Computed values

BaGaN (P4/nmm) / DFT-r2SCAN / crystallographic density D$_x$ 5.54 g/cm3 / decomposition energy (negative if stable) 96 meV atom⁻¹ / cohesive energy of the solid 3.80 eV atom⁻¹ / total density of states (TDOS) at E$_F$ 0.28 per eV per atom
Mn$_3$ZnN antiperovskite / r2SCAN+rVV10 / crystallographic density D$_x$ 6.65 g/cm3 / decomposition energy (negative if stable) -19 meV atom⁻¹ / cohesive energy of the solid 3.76 eV atom⁻¹ / total density of states (TDOS) at E$_F$ 0.54 per eV per atom
Bi2TiO5 (Cmc21) / DFT-r2SCAN / crystallographic density D$_x$ 7.52 g/cm3 / decomposition energy (negative if stable) 75 meV atom⁻¹ / cohesive energy of the solid 4.94 eV atom⁻¹
Ta$_2$Mn$_3$Ge (P6$_3$/mmc, hexagonal) / DFT-r2SCAN / crystallographic density D$_x$ 11.90 g/cm3 / decomposition energy (negative if stable) -11 meV atom⁻¹ / cohesive energy of the solid 5.14 eV atom⁻¹ / total density of states (TDOS) at E$_F$ 0.75 per eV per atom
Sc3As2 (Pnma) / DFT-r2SCAN / crystallographic density D$_x$ 4.60 g/cm3 / decomposition energy (negative if stable) 9 meV atom⁻¹ / cohesive energy of the solid 4.87 eV atom⁻¹ / total density of states (TDOS) at E$_F$ 0.64 per eV per atom
ZrSb (P6$_3$/mmc, hexagonal) / DFT-r2SCAN / crystallographic density D$_x$ 7.07 g/cm3 / decomposition energy (negative if stable) 21 meV atom⁻¹ / cohesive energy of the solid 4.91 eV atom⁻¹ / total density of states (TDOS) at E$_F$ 0.41 per eV per atom
NaGdTiO4 (Pbcm) / DFT-r2SCAN / crystallographic density D$_x$ 5.49 g/cm3 / decomposition energy (negative if stable) 13 meV atom⁻¹ / cohesive energy of the solid 6.24 eV atom⁻¹
calcite-type ScBO3 (R-3c) / r2SCAN+U / crystallographic density D$_x$ 3.44 g/cm3 / decomposition energy (negative if stable) -18 meV atom⁻¹ [expt.: density = 3.45 g/cm³ (calcite type)]
PbLaO$_2$Cl (I4mm, tetragonal) / r2SCAN+rVV10 / crystallographic density D$_x$ 6.78 g/cm3 / cohesive energy of the solid 5.49 eV atom⁻¹
LiNiCu$_2$ (Cmmm, orthorhombic) / DFT-r2SCAN / crystallographic density D$_x$ 7.19 g/cm3 / decomposition energy (negative if stable) 28 meV atom⁻¹ / cohesive energy of the solid 3.50 eV atom⁻¹ / total density of states (TDOS) at E$_F$ 0.44 per eV per atom
Nb$_3$Cu$_2$ (I4/mmm, tetragonal) / DFT-PBEsol / crystallographic density D$_x$ 8.81 g/cm3 / decomposition energy (negative if stable) 58 meV atom⁻¹ / total density of states (TDOS) at E$_F$ 0.64 per eV per atom
Zn$_2$P$_2$Se$_6$ (C2/m, monoclinic) / r2SCAN+rVV10 / crystallographic density D$_x$ 4.82 g/cm3 / decomposition energy (negative if stable) -12 meV atom⁻¹ / cohesive energy of the solid 3.05 eV atom⁻¹
SrCo2Ge2 (I4/mmm) / DFT-r2SCAN / crystallographic density D$_x$ 6.50 g/cm3 / decomposition energy (negative if stable) -19 meV atom⁻¹ / cohesive energy of the solid 4.16 eV atom⁻¹ / total density of states (TDOS) at E$_F$ 0.29 per eV per atom
YCo(CN)6 (P63/mmc) / DFT-r2SCAN / crystallographic density D$_x$ 1.63 g/cm3 / decomposition energy (negative if stable) 235 meV atom⁻¹ / cohesive energy of the solid 6.08 eV atom⁻¹
Y3Cu4Si4 (Immm) / DFT-r2SCAN / crystallographic density D$_x$ 5.71 g/cm3 / decomposition energy (negative if stable) 13 meV atom⁻¹ / cohesive energy of the solid 4.91 eV atom⁻¹ / total density of states (TDOS) at E$_F$ 0.20 per eV per atom
Sr$_3$Ti$_3$O$_8$ (P4/mmm, tetragonal) / DFT-r2SCAN / crystallographic density D$_x$ 4.98 g/cm3 / decomposition energy (negative if stable) 31 meV atom⁻¹ / cohesive energy of the solid 6.30 eV atom⁻¹ / total density of states (TDOS) at E$_F$ 0.19 per eV per atom
rhombohedral BiAl16Sb15O48 (R3, No. 146) / optB86b-vdW / crystallographic density D$_x$ 4.74 g/cm3 / decomposition energy (negative if stable) 16 meV atom⁻¹
Cd$_3$In$_2$Se$_6$ (R3, rhombohedral) / r2SCAN+rVV10 / crystallographic density D$_x$ 5.46 g/cm3 / decomposition energy (negative if stable) 21 meV atom⁻¹ / cohesive energy of the solid 3.01 eV atom⁻¹
HfTa$_3$N$_6$ (P2$_1$/m, monoclinic) / DFT-r2SCAN / crystallographic density D$_x$ 13.14 g/cm3 / decomposition energy (negative if stable) 52 meV atom⁻¹ / cohesive energy of the solid 7.27 eV atom⁻¹ / total density of states (TDOS) at E$_F$ 0.13 per eV per atom
Ba(NO$_3$)Cl (Pnma, orthorhombic) / r2SCAN+rVV10 / crystallographic density D$_x$ 4.07 g/cm3 / decomposition energy (negative if stable) -14 meV atom⁻¹ / cohesive energy of the solid 4.49 eV atom⁻¹ [expt.: density = 4.64 g/cm³ (X-ray density, X-ray diffraction)]
YIrSi (Pnma) / DFT-r2SCAN / crystallographic density D$_x$ 9.56 g/cm3 / decomposition energy (negative if stable) -23 meV atom⁻¹ / cohesive energy of the solid 6.45 eV atom⁻¹ / total density of states (TDOS) at E$_F$ 0.33 per eV per atom
CaGdO$_2$ (R$\bar{3}$m, rhombohedral) / BEEF-vdW / crystallographic density D$_x$ 6.47 g/cm3 / decomposition energy (negative if stable) 107 meV atom⁻¹ / total density of states (TDOS) at E$_F$ 0.50 per eV per atom
Zr5Si2Bi2 (Cmce) / DFT-r2SCAN / crystallographic density D$_x$ 7.93 g/cm3 / decomposition energy (negative if stable) -25 meV atom⁻¹ / cohesive energy of the solid 5.46 eV atom⁻¹ / total density of states (TDOS) at E$_F$ 0.65 per eV per atom
TaCoSi (Pnma) / DFT-r2SCAN / crystallographic density D$_x$ 11.40 g/cm3 / decomposition energy (negative if stable) -119 meV atom⁻¹ / cohesive energy of the solid 6.43 eV atom⁻¹ / total density of states (TDOS) at E$_F$ 0.22 per eV per atom